Computed values

* W2Ru5AlB2 (P4/mbm): DFT-r2SCAN worst-axis resistivity scaling figure of merit ρ0 × λ 76.9 ×10⁻¹⁶ Ω m²
* Ge₅Sc₂ (Pmmn): DFT-r2SCAN imaginary dielectric function ε2 (interband only) at 0.5 eV 85, imaginary dielectric function ε2 (interband only) at 0.75 eV 61, imaginary dielectric function ε2 (interband only) at 1 eV 45, imaginary dielectric function ε2 (interband only) at 1.25 eV 34, imaginary dielectric function ε2 (interband only) at 1.5 eV 32, imaginary dielectric function ε2 (interband only) at 2 eV 22
* LiAc4PtO8 (Cmmm): DFT-r2SCAN closest Pt–O contact distance 2.00 Å, closest Li–O contact distance 2.14 Å, closest Ac–O contact distance 2.46 Å
* CeLi₂Se₄Th (P2/m): DFT-r2SCAN Ce-projected spin moment magnitude from a calculation with spin-orbit coupling 1.09 Bohr magnetons